First-principles data

monoclinic CuF$_{4}$Na$_{2}$ [P2$_{1}$/c, monoclinic], (010) face, d$_{slab}$ = 9.2 Å
functional: DFT (r2SCAN)
ionisation energy: 5.61 eV

Ca$_{2}$O$_{6}$PbSn, (010)-cut slab, ≈12-Å-thick layer, indices in the ordered crystal's lattice basis
functional: DFT-PBEsol
ionisation energy: 6.22 eV

tetragonal ordered Mg$_{0.25}$Cd$_{0.25}$Zn$_{0.5}$O [I$\bar{4}$m2, tetragonal], (100) face, d$_{slab}$ = 8.8 Å
functional: DFT-PBEsol
ionisation energy: 4.59 eV

Nowotny–Juza AsLiZn, (110) face, d$_{slab}$ = 8.3 Å
functional: DFT-PBEsol
ionisation energy: 3.98 eV

orthorhombic As$_{2}$CsNaPt [Cmcm, orthorhombic], (100) face, d$_{slab}$ = 6.8 Å
functional: HISS
ionisation energy: 2.28 eV

La2GeS5 [Pbam], (100) surface, 3.9 Å film
functional: r2SCAN+rVV10
ionisation energy: 6.18 eV

InGaSSe [Cm], sheet, 1 layer
functional: HSE06@PBE
ionisation energy: 5.86 eV

monoclinic KLiMgO$_{2}$ [C2/m, monoclinic], (100) face, d$_{slab}$ = 9.3 Å
functional: hybrid DFT (HSE06)
ionisation energy: 5.31 eV

tetragonal ordered In$_{0.8}$Al$_{0.2}$P [I$\bar{4}$m2, tetragonal], (100) face, d$_{slab}$ = 4.1 Å
functional: MGGAC
ionisation energy: 5.99 eV

Se$_{3}$Sn$_{2}$Sr, (010)-cut slab, ~11 Å thick, indexed on the ordered crystal's axes, outermost Se replaced by S
functional: HSE12
ionisation energy: 4.63 eV

CaO4Cl2, neutral Cl vacancy in a sheet, 28-atom cell
functional: r2SCAN+rVV10
remark: doubtful
ionisation energy: 4.37 eV

wurtzite InN, (10$\bar{1}$0) face, d$_{slab}$ = 12.3 Å
functional: SCAN
ionisation energy: 5.27 eV